Simulation summary

## low-density amorphous InGaZnO$_4$ (4.75 g/cm³), O atom (bonded to 1 In, 1 Ga and 1 Zn; 2.91 Å from the defect) at interstitial H (charge -1; as H on metal; nearest metals Ga at 1.5 Å, Ga at 3.2 Å and In at 4.0 Å)
LAK on r2SCAN geometries results
remark: such values missed their lab check; a learned potential made the glass; usually not the lowest form at this charge
oxygen-17 quadrupolar coupling C_Q: 4.40 MHz

## a-InGaZnO (In:Ga:Zn = 1:3:2), O atom (bonded to 2 Ga and 1 Zn at 1.79 to 2.24 Å), defect-free, quenched sample 3
HSE06 on r2SCAN geometries results
remark: such values missed their lab check; a learned potential made the glass; the sign means little, as η is near 1
oxygen-17 quadrupolar coupling C_Q: -5.79 MHz

## amorphous In-Zn-O with In:Zn = 1:5, O atom (bonded to 1 In and 2 Zn; to 1 In and 3 Zn without the defect; 2.95 Å from the defect) at an O vacancy holding one H (charge +1; as H on metal; the missing O was bonded to 1 In and 3 Zn; nearest metals Zn at 1.9 Å, Zn at 2.0 Å, In at 2.4 Å, Zn at 2.8 Å and Zn at 3.1 Å)
HSE06 on r2SCAN geometries results
remark: such values missed their lab check; a learned potential made the glass
oxygen-17 quadrupolar coupling C_Q: 4.09 MHz

## amorphous Ga-Zn oxide (Ga:Zn = 2:1), O atom (bonded to 3 Ga; 3.11 Å from the defect) at interstitial H (charge -1; as a hydroxyl; nearest metals Ga at 2.5 Å, Ga at 2.5 Å, Zn at 2.9 Å, Ga at 3.0 Å and Ga at 3.2 Å)
LAK on r2SCAN geometries results
remark: such values missed their lab check; a learned potential made the glass; metals trap two of the electrons, and in HSE06 such forms are almost never as stable as charge +1; includes a lasting rearrangement of the glass; the sign means little, as η is near 1
oxygen-17 quadrupolar coupling C_Q: -5.62 MHz

## amorphous Ga-Zn-O with Ga:Zn = 1:1, O atom (bonded to 3 Ga at 1.85 to 1.87 Å), defect-free, quenched sample 2
HSE06 on r2SCAN geometries results
remark: such values missed their lab check; a learned potential made the glass
oxygen-17 quadrupolar coupling C_Q: 5.04 MHz

## amorphous In-Ga-O with In:Ga = 1:2, O atom (bonded to 1 In and 2 Ga; 2.62 Å from the defect) at an O vacancy (charge 0; the missing O was bonded to 1 In and 2 Ga; nearest metals Ga at 1.6 Å, Ga at 1.7 Å, In at 2.2 Å, In at 3.3 Å and Ga at 3.5 Å)
HSE06 on r2SCAN geometries results
remark: such values missed their lab check; a learned potential made the glass
oxygen-17 quadrupolar coupling C_Q: 6.29 MHz

## a-InGaZnO (In:Ga:Zn = 2:1:2), O atom (bonded to 1 In, 1 Ga and 2 Zn; 3.52 Å from the defect) at an O vacancy (charge 0; the missing O was bonded to 2 In and 2 Zn; nearest metals Zn at 1.6 Å, Zn at 1.7 Å, In at 1.9 Å, In at 2.6 Å and Ga at 3.4 Å)
LAK on r2SCAN geometries results
remark: such values missed their lab check; a learned potential made the glass
oxygen-17 quadrupolar coupling C_Q: 1.68 MHz

## amorphous In-Zn-O with In:Zn = 5:1, O atom (bonded to 3 In and 1 Zn; 3.12 Å from the defect) at an O vacancy holding two H (charge +2; as one H on metal and a hydroxyl; the missing O was bonded to 4 In and 1 Zn; nearest metals Zn at 2.0 Å, In at 2.3 Å, In at 2.6 Å, In at 2.7 Å and In at 2.8 Å)
DFT (r2SCAN) results
remark: such values missed their lab check; a learned potential made the glass
oxygen-17 quadrupolar coupling C_Q: 1.84 MHz
EFG asymmetry parameter η: 0.80

## a-InGaZnO (In:Ga:Zn = 1:1:4), O atom (bonded to 1 In and 2 Zn at 1.86 to 2.08 Å), defect-free, quenched sample 4
DFT (r2SCAN) results
remark: such values missed their lab check; a learned potential made the glass
oxygen-17 quadrupolar coupling C_Q: 4.73 MHz
EFG asymmetry parameter η: 0.30

## a-InGaZnO (In:Ga:Zn = 4:1:1), O atom (bonded to 3 In and 1 Zn; 3.05 Å from the defect) at interstitial H (charge -1; as a hydroxyl; nearest metals In at 2.4 Å, Zn at 2.5 Å, In at 2.5 Å, In at 2.8 Å and In at 2.9 Å)
DFT (r2SCAN) results
remark: such values missed their lab check; a learned potential made the glass; metals trap two of the electrons, and in HSE06 such forms are almost never as stable as charge +1; includes a lasting rearrangement of the glass
oxygen-17 quadrupolar coupling C_Q: 1.32 MHz
EFG asymmetry parameter η: 0.46

## amorphous In-Ga-O with In:Ga = 1:1, O atom (bonded to 2 In and 1 Ga; 3.29 Å from the defect) at interstitial H (charge -1; as a hydroxyl; nearest metals Ga at 2.5 Å, In at 2.6 Å, In at 2.8 Å, In at 2.9 Å and In at 3.0 Å)
LAK on r2SCAN geometries results
remark: such values missed their lab check; a learned potential made the glass; metals trap two of the electrons, and in HSE06 such forms are almost never as stable as charge +1; includes a lasting rearrangement of the glass
oxygen-17 quadrupolar coupling C_Q: 3.97 MHz

## a-InGaZnO (In:Ga:Zn = 2:1:1), O atom (bonded to 3 In at 2.05 to 2.09 Å), defect-free, quenched sample 3
DFT (r2SCAN) results
remark: such values missed their lab check; a learned potential made the glass
oxygen-17 quadrupolar coupling C_Q: 4.75 MHz
EFG asymmetry parameter η: 0.29

## amorphous In-Zn-O with In:Zn = 1:1, O atom (bonded to 1 In and 2 Zn; 3.21 Å from the defect) at an O vacancy (charge 0; the missing O was bonded to 2 In and 1 Zn; nearest metals In at 1.7 Å, Zn at 2.0 Å, In at 2.2 Å, In at 3.1 Å and Zn at 3.8 Å)
DFT (r2SCAN) results
remark: such values missed their lab check; a learned potential made the glass
oxygen-17 quadrupolar coupling C_Q: 4.38 MHz
EFG asymmetry parameter η: 0.31

## a-InGaZnO (In:Ga:Zn = 5:1:6), O atom (bonded to 1 In and 3 Zn; 3.43 Å from the defect) at an O vacancy (charge 0; the missing O was bonded to 1 In, 1 Ga and 2 Zn; nearest metals Ga at 1.7 Å, In at 1.8 Å, Zn at 1.9 Å, Zn at 2.8 Å and Zn at 2.9 Å)
HSE06 on r2SCAN geometries results
remark: such values missed their lab check; a learned potential made the glass; the sign means little, as η is near 1
oxygen-17 quadrupolar coupling C_Q: 3.58 MHz

## a-InGaZnO (In:Ga:Zn = 4:2:3), O atom (bonded to 1 In, 1 Ga and 1 Zn; 3.04 Å from the defect) at an O vacancy (charge +2; the missing O was bonded to 3 In and 1 Ga; nearest metals In at 2.0 Å, In at 2.4 Å, In at 2.7 Å, Ga at 2.9 Å and In at 3.2 Å)
HSE06 on r2SCAN geometries results
remark: such values missed their lab check; a learned potential made the glass
oxygen-17 quadrupolar coupling C_Q: 7.47 MHz

## glassy Ga$_2$O$_3$, O atom (bonded to 3 Ga; 2.70 Å from the defect) at interstitial H (charge -1; as a hydroxyl; nearest metals Ga at 2.4 Å, Ga at 2.7 Å, Ga at 2.8 Å, Ga at 2.9 Å and Ga at 3.1 Å)
HSE06 on r2SCAN geometries results
remark: such values missed their lab check; a learned potential made the glass; metals trap two of the electrons, and in HSE06 such forms are almost never as stable as charge +1
oxygen-17 quadrupolar coupling C_Q: 6.01 MHz

## a-InGaZnO (In:Ga:Zn = 3:1:2), O atom (bonded to 4 In at 2.18 to 2.32 Å), defect-free, quenched sample 2
DFT (r2SCAN) results
remark: such values missed their lab check; a learned potential made the glass
oxygen-17 quadrupolar coupling C_Q: -2.31 MHz
EFG asymmetry parameter η: 0.74

## amorphous Ga-Zn-O with Ga:Zn = 1:2, O atom (bonded to 3 Zn; 3.43 Å from the defect) at an O vacancy (charge +2; the missing O was bonded to 1 Ga and 2 Zn; nearest metals Zn at 2.1 Å, Ga at 2.5 Å, Zn at 2.5 Å, Ga at 2.6 Å and Ga at 3.7 Å)
HSE06 on r2SCAN geometries results
remark: such values missed their lab check; a learned potential made the glass; the sign means little, as η is near 1
oxygen-17 quadrupolar coupling C_Q: 3.44 MHz

## a-InGaZnO (In:Ga:Zn = 1:1:2), O atom (bonded to 1 In, 1 Ga and 1 Zn at 1.88 to 2.13 Å), defect-free, quenched sample 1
DFT (r2SCAN) results
remark: such values missed their lab check; a learned potential made the glass; the sign means little, as η is near 1
oxygen-17 quadrupolar coupling C_Q: -2.54 MHz
EFG asymmetry parameter η: 0.99

## amorphous In-Ga-O with In:Ga = 3:1, O atom (bonded to 4 In; 3.18 Å from the defect) at interstitial H (charge +1; as a hydroxyl; nearest metals In at 2.5 Å, In at 2.6 Å, In at 2.8 Å, In at 2.9 Å and In at 2.9 Å)
LAK on r2SCAN geometries results
remark: such values missed their lab check; a learned potential made the glass
oxygen-17 quadrupolar coupling C_Q: -2.36 MHz

## amorphous In-Zn oxide (In:Zn = 1:2), O atom (bonded to 2 In and 2 Zn at 1.96 to 2.20 Å), defect-free, quenched sample 2
HSE06 on r2SCAN geometries results
remark: such values missed their lab check; a learned potential made the glass
oxygen-17 quadrupolar coupling C_Q: 1.87 MHz

## glassy In$_2$O$_3$, O atom (bonded to 3 In; 3.75 Å from the defect) at interstitial H (charge -1; as H on metal; nearest metals In at 1.8 Å, In at 1.9 Å, In at 2.8 Å, In at 2.9 Å and In at 3.5 Å)
HSE06 on r2SCAN geometries results
remark: such values missed their lab check; a learned potential made the glass; usually not the lowest form at this charge
oxygen-17 quadrupolar coupling C_Q: 4.69 MHz

## a-InGaZnO (In:Ga:Zn = 10:1:1), O atom (bonded to 3 In and 1 Zn; 3.20 Å from the defect) at an O vacancy holding two H (charge +2; as one H on metal and a hydroxyl; the missing O was bonded to 2 In, 1 Ga and 1 Zn; nearest metals In at 2.1 Å, Zn at 2.2 Å, In at 2.2 Å, Ga at 2.4 Å and Ga at 3.7 Å)
DFT (r2SCAN) results
remark: such values missed their lab check; a learned potential made the glass
oxygen-17 quadrupolar coupling C_Q: -1.66 MHz
EFG asymmetry parameter η: 0.65

## a-InGaZnO (In:Ga:Zn = 1:2:1), O atom (bonded to 1 In and 2 Ga; 2.11 Å from the defect) at interstitial H (charge +1; as a hydroxyl; nearest metals Ga at 2.4 Å, Zn at 2.7 Å, In at 2.7 Å, Ga at 2.8 Å and In at 3.0 Å)
LAK on r2SCAN geometries results
remark: such values missed their lab check; a learned potential made the glass
oxygen-17 quadrupolar coupling C_Q: 4.19 MHz

## a-InGaZnO (In:Ga:Zn = 2:2:1), O atom (bonded to 2 In, 1 Ga and 1 Zn; 3.26 Å from the defect) at interstitial H (charge -1; as a hydroxyl; nearest metals Zn at 2.5 Å, Ga at 2.5 Å, In at 2.8 Å, Zn at 2.8 Å and In at 3.0 Å)
HSE06 on r2SCAN geometries results
remark: such values missed their lab check; a learned potential made the glass; metals trap two of the electrons, and in HSE06 such forms are almost never as stable as charge +1
oxygen-17 quadrupolar coupling C_Q: 3.44 MHz

## amorphous In-Zn-O with In:Zn = 1:3, O atom (bonded to 2 In and 2 Zn; 3.13 Å from the defect) at interstitial H (charge +1; as a hydroxyl; nearest metals Zn at 2.5 Å, Zn at 2.5 Å, Zn at 2.5 Å, Zn at 2.6 Å and Zn at 2.7 Å)
LAK on r2SCAN geometries results
remark: such values missed their lab check; a learned potential made the glass
oxygen-17 quadrupolar coupling C_Q: -1.78 MHz

## a-InGaZnO (In:Ga:Zn = 5:1:3), O atom (bonded to 1 In and 2 Ga; 3.40 Å from the defect) at interstitial H (charge -1; as a hydroxyl; nearest metals Zn at 2.5 Å, Zn at 2.6 Å, Zn at 2.6 Å, In at 2.9 Å and In at 2.9 Å)
HSE06 on r2SCAN geometries results
remark: such values missed their lab check; a learned potential made the glass; metals trap two of the electrons, and in HSE06 such forms are almost never as stable as charge +1; includes a lasting rearrangement of the glass
oxygen-17 quadrupolar coupling C_Q: 5.13 MHz

## a-InGaZnO (In:Ga:Zn = 2:3:1), O atom (bonded to 1 In and 2 Ga; 2.48 Å from the defect) at an O vacancy (charge 0; the missing O was bonded to 2 In and 1 Ga; nearest metals In at 2.2 Å, In at 2.3 Å, Ga at 2.9 Å, In at 3.0 Å and Zn at 3.4 Å)
LAK on r2SCAN geometries results
remark: such values missed their lab check; a learned potential made the glass; it may ionize in a larger cell
oxygen-17 quadrupolar coupling C_Q: 5.62 MHz